1. tetragonal manganese iron nitride Mn$_5$Fe$_3$N$_2$ (space group I4/mmm, tetragonal): r²SCAN E$_{form}$ -0.23 eV/atom
2. cubic Cu$_3$PS$_4$ (copper thiophosphate) (space group P-43m, cubic): r²SCAN E$_{form}$ -0.35 eV/atom
3. tetragonal intermetallic TaCo$_3$ (space group I4/mmm, tetragonal): r2SCAN+rVV10 E$_{form}$ -0.05 eV/atom
4. orthorhombic intermetallic WCo$_2$ (space group Cmcm, orthorhombic): LAK (remark: doubtful: it includes the strain energy of another functional's geometry) E$_{form}$ 0.48 eV/atom
5. tetragonal copper silicide Cu$_2$Si (space group P4/nmm, tetragonal): HSE06 (remark: doubtful: it includes the strain energy of another functional's geometry) E$_{form}$ 0.08 eV/atom
6. Al4Pt2GaSi (space group P-6m2): PET-OMAD-S (machine-learned potential) E$_{form}$ -0.36 eV/atom
7. L12 FeNi$_3$: r²SCAN E$_{form}$ -0.13 eV/atom
8. ilmenite-type NaNbO3 (space group R-3): r²SCAN E$_{form}$ -2.74 eV/atom; vs experiment: NaNbO3 (Pbcm): formation enthalpy -1315.9 kJ/mol (298 K)
9. tetragonal intermetallic TaRh$_4$Al$_5$ (space group P4/mmm, tetragonal): PBEsol E$_{form}$ -0.91 eV/atom
10. NbZnPt2 (space group P4/mmm): HSE06 E$_{form}$ -0.46 eV/atom
11. monoclinic manganese ruthenium phosphide MnRuP$_4$ (space group P2/m, monoclinic): RPA@PBEsol (remark: doubtful: it includes the strain energy of another functional's geometry) E$_{form}$ -0.53 eV/atom
12. tetragonal intermetallic HfPt$_2$ (space group I4/mmm, tetragonal): RPA@r2SCAN E$_{form}$ -1.07 eV/atom
13. monoclinic AlIn$_3$As$_3$Sb (space group Pm, monoclinic): LDA E$_{form}$ -0.21 eV/atom
14. hexagonal chromium disilicide: RPA@r2SCAN E$_{form}$ -0.27 eV/atom; vs experiment: formation enthalpy -80 kJ/mol, or -0.276 eV/atom (298 K)
15. CaZnSn (space group P4/nmm): HSE06 (remark: doubtful: it includes the strain energy of another functional's geometry) E$_{form}$ -0.50 eV/atom
16. monoclinic GaAl$_3$As$_2$Bi$_2$ (space group Cm, monoclinic): LAK (remark: doubtful: it includes the strain energy of another functional's geometry) E$_{form}$ -0.16 eV/atom
17. Co5Ni (space group P4/mmm): r²SCAN E$_{form}$ -0.02 eV/atom
18. monoclinic LiNb$_3$O$_8$ (lithium triniobate) (space group Cm, monoclinic): SevenNet-0 (machine-learned potential) E$_{form}$ -2.51 eV/atom
19. Ba6SnS8 (space group Fm-3m): PBEsol E$_{form}$ -1.79 eV/atom
20. trigonal SrGe$_2$Te$_3$ (space group P-3m1, trigonal): MS-B86bl E$_{form}$ -0.56 eV/atom
21. Hg3STe2 (space group Cmc21): r2SCAN+D3(BJ) (remark: doubtful: it includes the strain energy of another functional's geometry) E$_{form}$ -0.19 eV/atom
22. LiZrIrPb (space group F-43m): RPA@r2SCAN E$_{form}$ -0.58 eV/atom
23. tetragonal Cr$_4$Ti$_4$C$_3$N (space group I4mm, tetragonal): BEEF-vdW E$_{form}$ -0.70 eV/atom
24. SrCaBr2 (space group R-3m): r²SCAN E$_{form}$ -1.66 eV/atom